First-principles data

r2SCAN predicts that a neutral missing Te atom (VTe) (next to 5 Pb and 1 Sn) in lead tin telluride Pb$_{3}$SnTe$_{4}$ in Cmmm (32-atom cell) has a mean outward shift of the defect site's first shell of neighbours of -0.140 Å and a largest shift of a host atom of 0.479 Å.